Within r2SCAN, Pt5GeAs in P4/mmm is found to have a PDOS(EF) of platinum 5d orbitals per eV per atom of Pt of 0.46, a PDOS(EF) of germanium 4s orbitals per eV per atom of Ge of 0.28, a PDOS(EF) of germanium 4p orbitals per eV per atom of Ge of 0.44, a PDOS(EF) of arsenic 4s orbitals per eV per atom of As of 0.29 and a PDOS(EF) of arsenic 4p orbitals per eV per atom of As of 0.17.
Within r2SCAN, CaMg14Bi in Amm2 is found to have a PDOS(EF) of calcium 3d orbitals per eV per atom of Ca of 0.66, a PDOS(EF) of bismuth 6s orbitals per eV per atom of Bi of 0.011 and a PDOS(EF) of bismuth 6p orbitals per eV per atom of Bi of 0.29.
Ag2SbS3 in Immm was studied in r2SCAN, where its PDOS(EF) of silver 4d orbitals per eV per atom of Ag equals 0.25, its PDOS(EF) of antimony 5s orbitals per eV per atom of Sb equals 0.12, its PDOS(EF) of antimony 5p orbitals per eV per atom of Sb equals 0.14 and its PDOS(EF) of sulfur 3p orbitals per eV per atom of S equals 0.47.
HoRh in Pm-3m was studied in r2SCAN, where its PDOS(EF) of holmium 5d orbitals per eV per atom of Ho equals 0.29 and its PDOS(EF) of rhodium 4d orbitals per eV per atom of Rh equals 0.40.